With M06-2X, we obtain for monoclinic ordered Ba0.5Sr0.5Ag2SnS2Se2 (#3) a calculated Eg of 3.66 eV.
Calculations on orthorhombic PuI3 (#63) with HSE06+D3(BJ) (remark: doubtful) yield a calculated Eg of 1.90 eV.
With HSE06 hybrid DFT, we obtain for the (100) surface plane of orthorhombic Ta2Si (#62) (13.4 Å film) a calculated Eg of 0.00 eV. Measurements on bulk Ta2Si (I4/mcm) find a band gap of 0 eV (metallic, no gap).
With HISS, we obtain for a free-standing 2D crystal of monoclinic CaOCl (#12) (3 layers) a calculated Eg of 6.26 eV.
With CAM-B3LYP, we obtain for monoclinic WO3 (#9) a calculated Eg of 5.65 eV. Experimentally, WO3 (P21/c) has a band gap of 2.7 eV (indirect).
With HSE06 hybrid DFT, we obtain for the (110) surface of PdTl2F6 (Fm-3m) (6.0 Å film) a calculated Eg of 3.91 eV.
Calculations on a free-standing 2D crystal of monoclinic ordered BiSbS1.5Te1.5 (#6) (1 layer) with HSEsol+SOC yield a calculated Eg of 0.45 eV.
With HSE03, we obtain for the (010) surface plane of monoclinic Au3In2Sn (#11) (3.8 Å film) a calculated Eg of 0.00 eV.